## Ti2In (space group I4/mmm)
r2SCAN meta-GGA results
shear modulus: 43 GPa
Young's modulus: 114 GPa

## Y6Ga2N (space group Fm-3m)
r2SCAN with the coupling to phonons results
Sommerfeld coefficient γ in r2SCAN, with any correction for spin-orbit coupling: 18.72 mJ/(mol K²)

## Bi14WO24 (space group P1)
r2SCANh results
static dielectric constant: 23

## Tl3AsO4 (space group P63)
HSE06 hybrid DFT results
calculated band gap: 3.4 eV

## β-Ga2Se3
a fit to the RPA's screening (on r2SCAN's bands) results
inverse range of the screening: 1.19 Å⁻¹

## AuSi (space group Cmcm), (010) surface
r2SCAN meta-GGA results
work function: 4.3 eV

## Ba5In4Sb6 (space group Pmmn)
HSE06 hybrid DFT results
calculated band gap: 0.7 eV

## MnPt7 (space group P4/mmm)
r2SCAN meta-GGA results
formation energy: -0.3 eV/atom

## Ta8Ir (space group I4/mmm)
optB86b-vdW results
formation energy: -0.2 eV/atom

## Sc4AlN3 (space group P63/mmc)
r2SCAN meta-GGA results
formation energy: -1.7 eV/atom

## Pd2BiTe (space group P-6m2)
r2SCAN meta-GGA results
volume: 22 Å³/atom

## LiMgCr4Se8 (space group F-43m)
r2SCAN meta-GGA results
volume: 21 Å³/atom

## Y4TiN5 (0 0 1) (space group I4/mmm)
r2SCAN meta-GGA results
surface energy: 1.0 J/m2

## AgIn3Sb2Te2 (space group P-4m2), temperature: 300
Boltzmann equation in PET-MAD, on a structure that the potential relaxed and DFT didn't results
mean lattice thermal conductivity at 300 K by the Boltzmann equation in a learned potential: 2.56 W/(m K)
lattice thermal conductivity in its best direction at 300 K by the Boltzmann equation in a learned potential: 2.86 W/(m K)
lattice thermal conductivity in its worst direction at 300 K by the Boltzmann equation in a learned potential: 1.97 W/(m K)
ratio of the best direction's lattice thermal conductivity to the worst's at 300 K by the Boltzmann equation in a learned potential: 1.45
mean lattice thermal conductivity with one isotope of each element at 300 K by the Boltzmann equation in a learned potential: 2.57 W/(m K)
mean width of the phonons, as a share of their frequency, at 300 K by the Boltzmann equation in a learned potential: 3.32 %

## TiTe5 (space group Cmcm)
r2SCAN, from the optical spectrum results
plasma energy of the free electrons: 2.29 eV

## Ca4Al2Si2O11 (1 1 0) (space group C2)
r2SCAN+rVV10 results
surface energy: 1.6 J/m2

## V2OF5 (space group P1)
r2SCAN meta-GGA results
share of the positive part of the expansion at 300 K that modes with a negative Grüneisen parameter cancel, by r2SCAN: 7 %
thermoelastic relaxation strength at 300 K by r2SCAN: 6.23 parts per thousand

## GaP
an optimally tuned hybrid (PBE-based) results
tuned share of exact exchange at short range: 22.6 %
spread of the Wannier function that it's tuned on: 3.54 Å²

## BaAg2Zn3 (space group Cmcm)
r2SCAN meta-GGA results
bulk modulus: 57 GPa

## Ruddlesden-Popper Ba2ZrO4 (space group I4/mmm)
r2SCAN with the gap of HSE06, with independent particles results
film's extinction coefficient k at 193 nm: 0.65
film's refractive index n at 193 nm: 2.77

## ZnInCl3 (space group P1)
HSE06 hybrid DFT results
calculated least direct gap: 4.15 eV
calculated band gap with spin-orbit coupling: 4.06 eV

## Mg8V5O16 (space group P-1), gap: own, wavelength: 589, thickness: 50
r2SCAN+U with independent particles and r2SCAN+U's gap results
absorption coefficient at 589 nm: 4.98 per μm
limiting solar efficiency of a film 50 nm thick: 9.6 %
electronic permittivity by independent particles: 4.53

## TlTeS (space group P1), (-111) surface
r2SCAN meta-GGA results
surface energy: 0.1 J/m2

## rock-salt CdS (space group Fm-3m), temperature: 600, bands: hse06, carriers: holes, doping: 21
strained cells' levels (r2SCAN, without spin-orbit coupling) results
holes' deformation potential: 2.6 eV

## ZnIn5S8 (space group F-43m)
r2SCAN+rVV10 results
formation energy: -0.8 eV/atom

## 2H-MoSe2 (space group P63/mmc), (0001) surface
r2SCAN+rVV10 results
ionization energy: 5.4 eV

## ordered Ga0.75Al0.25N (space group Pm)
G₀W₀@r2SCAN (with r2SCAN's spin-orbit coupling added) results
calculated least direct gap by G0W0 with spin-orbit coupling: 4.08 eV
calculated excess of the least direct gap over the band gap by G0W0 with spin-orbit coupling: 0.00 eV

## Zn3BeS4 (space group R3m)
r2SCAN meta-GGA results
lattice thermal conductivity in its best direction at 300 K by the Boltzmann equation in r2SCAN: 19.20 W/(m K)

## LiCuGa2Te4 (space group I-4)
r2SCAN+rVV10 results
bulk modulus: 44 GPa

## Ga2ZrF6 (space group P-3m1)
r2SCAN+rVV10 results
lowest optical vibration at Γ: -31 cm⁻¹
highest vibration at Γ, without the longitudinal shift: 615 cm⁻¹

## cristobalite-type GaPO4 (space group C2221)
B3LYP results
remark: without LO-TO splitting
highest zone-center phonon frequency: 1194 cm-1

## Rh2ZnH2 (space group I4/mmm)
r2SCAN meta-GGA results
net magnetic moment: 0.0 μB/atom